Computed values

rev-vdW-DF2 predicts that Ge in place of one Al atom in the top plane of the Al/Rh-terminated RhAl(110) surface (remark: this method missed its lab check on pure metals) has a formation energy of substitutional Ge on the Al site (referenced to the elemental solids) of 0.37 eV and an impurity segregation energy, E(this site) − E(same site type 4.3 Å deep) of -1.19 eV.
harmonic transition-state theory on optB88-vdW//rev-vdW-DF2 gives CH3Cl* → CH3* + Cl* on Rh(211) (remark: the same calculation in rev-vdW-DF2 missed its lab check on barriers) a lg(k_fwd/s⁻¹) at 200 °C of 8.1, a lg(k_fwd/s⁻¹) at 300 °C of 8.9, a lg(k_fwd/s⁻¹) at 400 °C of 9.5, a log10 of the reverse rate constant in s⁻¹ at 300 °C, per site at unit coverages of -4.5 and a log10 of the reactive sticking probability at 300 °C of 0.0.
r2SCAN+rVV10 predicts that the reaction C2H2(g) → C2H2* (addition to dangling bonds; one C atom bonds to each site) at neighbouring atoms of two dimers in one row (bare Ge and bare Ge) on unpassivated, adsorbate-free Ge(001) surface, 2×1 (2.56 nm² simulation cell) has a zero-point energy correction to the activation energy from the adsorbed state of -0.01 eV, a ΔZPE of the transition state relative to the separated reactants of 0.01 eV, a change in the pre-reaction adsorption energy on including ZPE of 0.02 eV and a zero-point energy correction to the reaction energy from the separated reactants to the product of 0.10 eV.
HSE06 on r2SCAN geometries predicts that β-Ga2O3:F (C2/m) with [F] = 3.2×10²¹ cm⁻³ (5.56% of the O sites) (charge-neutral periodic doping, site bonded to 3 gallium atoms (1 tetrahedral), cell fixed to the undoped r2SCAN lattice, dopant site symmetry m, no spin-orbit interaction) (remark: this method missed its lab check; another form is close in energy, and other methods may prefer it) has a calculated band-gap change ΔEg for jellium electron doping of the pure host to the same carrier concentration of -0.297 eV, an absorption-edge blueshift for the pristine host with as many added electrons and a uniform compensating background of 1.768 eV, an optical effective mass for the same electron doping modelled by a uniform neutralising background instead of dopants of 0.539 m_e and an unscreened plasma frequency of the undoped host with the same number of electrons in a jellium background of 2.85 eV.
r2SCAN gives N solute atom at the Σ3 (112) symmetric tilt grain boundary about [1-10] in fcc Cu (one impurity atom per 0.63 nm²) (remark: this method missed its lab check) a solute trapping energy at the most stable trap site relative to an interstitial site in bulk Cu, negative if trapped of -0.39 eV.
DD-r2SCAN predicts that a tantalum interstitial in baddeleyite-type HfO2 (net spin moment: 0 μB for charge +1, 1 μB for charge 0) (remark: a lower electronic state was found; the carrier changes its orbital on the way; such barriers missed their lab check, and real ones can be far lower) has a Marcus-theory energy barrier to electron capture, initial charge +1 of 0.03 eV.
r2SCAN-D4//ωB97X-D3(BJ) gives the gas-phase EI fragmentation B(OH2) + e⁻ → [H2O]⁺ + B + 2e⁻ (remark: not checked against measurements; the neutral has a lower form) a 0 K thermochemical threshold energy of 12.73 eV.
r2SCAN-D4//ωB97X-D3(BJ) predicts that gas-phase negative ion formation via e⁻ + SiFCl → SiCl⁻ + F (remark: not checked against measurements) has a 0 K thermochemical threshold energy of 4.88 eV.